Computed values

When the reaction As-As + H2 → As-H + H-As of one molecule with one As-As bond in As<sub>2</sub>Se<sub>3</sub> (amorphous) (at one 2.51 Å bond picked for a low transition state and as typical, with the attacked As bonded to 1 Se and 2 As, and the leaving As to 2 Se and 1 As at angles of 89° and 107° to the bond) is calculated with transition-state theory on r2SCAN+rVV10 (remark: not checked against measurements; a learned potential made the glass; other bonds change too; no tunnelling or back reaction), the log10 of the prefactor in s⁻¹ (including the zero-point term, 25 °C) is 12.7, the log10 of the rate constant in s⁻¹ (once the molecule is beside the bond, 400 °C) is -2.0, the log10 of the rate per bond in s⁻¹ (in equilibrium with the gas at 1 bar, 400 °C) is -7.8, the log10 of the prefactor in s⁻¹ (including the zero-point term, 400 °C) is 12.0, the log10 of the rate constant in s⁻¹ (once the molecule is beside the bond, 900 °C) is 3.7 and the log10 of the rate per bond in s⁻¹ (in equilibrium with the gas at 1 bar, 900 °C) is -1.5.
We ran transition-state theory on r2SCAN+rVV10 on the reaction Ge-Ge + HCl → Ge-Cl + H-Ge of one molecule with one Ge-Ge bond in GeSe (amorphous) (single 2.58 Å Ge–Ge bond, a low-TS choice, attacked Ge linked to 3 Se and 1 Ge, leaving Ge linked to 1 Se and 2 Ge at angles of 93° and 97° to the bond) (remark: not checked against measurements; a learned potential made the glass; the attacked bond doesn't fully break; no tunnelling or back reaction) and found that its log10 of the prefactor in s⁻¹ (including the zero-point term, 25 °C) is 13.3, its log10 of the rate constant in s⁻¹ (once the molecule is beside the bond, 400 °C) is 9.2, its log10 of the rate per bond in s⁻¹ (in equilibrium with the gas at 1 bar, 400 °C) is -0.7, its log10 of the prefactor in s⁻¹ (including the zero-point term, 400 °C) is 13.1, its log10 of the rate constant in s⁻¹ (once the molecule is beside the bond, 900 °C) is 10.8 and its log10 of the rate per bond in s⁻¹ (in equilibrium with the gas at 1 bar, 900 °C) is 2.1.
We ran transition-state theory on r2SCAN+rVV10 on the reaction Si-C + CH3OH → Si-OCH3 + H-C of one molecule with one Si-C bond in amorphous Si<sub>42</sub>C<sub>10</sub>O<sub>64</sub> cell representing H-free SiOC with 9 at.% C (scissile bond 2.05 Å, one site picked for a low-lying TS, Si reaction center bound to 2 O and 2 C, departing C bound to 4 Si at 100°, 101° and 113° from the scissile bond) (remark: not checked against measurements; the glass is a bond-switching model; no tunnelling or back reaction) and found that its log10 of the prefactor in s⁻¹ (including the zero-point term, 25 °C) is 10.2, its log10 of the rate constant in s⁻¹ (once the molecule is beside the bond, 400 °C) is 4.4, its log10 of the rate per bond in s⁻¹ (in equilibrium with the gas at 1 bar, 400 °C) is 1.6, its log10 of the prefactor in s⁻¹ (including the zero-point term, 400 °C) is 9.9, its log10 of the rate constant in s⁻¹ (once the molecule is beside the bond, 900 °C) is 6.6 and its log10 of the rate per bond in s⁻¹ (in equilibrium with the gas at 1 bar, 900 °C) is 2.5.
When the reaction Si-O + CH3OH → Si-OCH3 + H-O of one molecule with one Si-O bond in borophosphosilicate glass with three B and two P to 14 Si (modelled as Si28B6P4O75) (at one 1.64 Å bond picked for a low product, with the attacked Si bonded to 4 O, and the leaving O to 1 P and 1 Si at an angle of 137° to the bond) is calculated with transition-state theory on r2SCAN+rVV10 (remark: not checked against measurements; the glass is a bond-switching model; no tunnelling or back reaction), the log10 of the prefactor in s⁻¹ (including the zero-point term, 25 °C) is 12.0, the log10 of the rate constant in s⁻¹ (once the molecule is beside the bond, 400 °C) is 1.8, the log10 of the rate per bond in s⁻¹ (in equilibrium with the gas at 1 bar, 400 °C) is -1.6, the log10 of the prefactor in s⁻¹ (including the zero-point term, 400 °C) is 11.5, the log10 of the rate constant in s⁻¹ (once the molecule is beside the bond, 900 °C) is 5.7 and the log10 of the rate per bond in s⁻¹ (in equilibrium with the gas at 1 bar, 900 °C) is 0.8.